With PBEsol, we obtain for Ti4AlSiC2 (P-6m2) (remark: without LO-TO splitting) a highest phonon wavenumber at q = 0 (without LO–TO splitting) of 657 1/cm.
Calculations on GeSi5 (P63mc) with B3PW91 yield a theoretical largest Eg near the Fermi energy of 1.467 eV and a theoretical energy gap between occupied and unoccupied states of 1.467 eV.
With r2SCAN, we obtain for the Hf4VN4(100) surface (I4/m) (10.3 Å film) a DOS within ~0.2 eV of EF of 0.498 states/eV per atom.
Calculations on Cs2PdH2 (Pnnm) with HSE06 yield a theoretical min. direct gap of 2.542 eV.
Calculations on the MgSc2Sn2(100) surface (P4/mbm) (7.4 Å film) with LDA (remark: doubtful: it includes the strain energy of another functional's geometry) yield a surface energy γ of 1.26 J/m².
Calculations on the Si4CGe3(11-20) surface (P3m1) (7.4 Å film) with HSE06 (remark: doubtful: it includes the strain energy of another functional's geometry) yield a surface energy γ of 0.60 J/m².
With r2SCAN, we obtain for Ti4SiN3 (P6_3/mmc) a DOS within ~0.4 eV of EF of 0.465 states/eV per atom.
With HSE12, we obtain for the ScCuSnS3(110) surface (Cmc2_1) (7.2 Å film) a theoretical band-gap energy of 2.40 eV.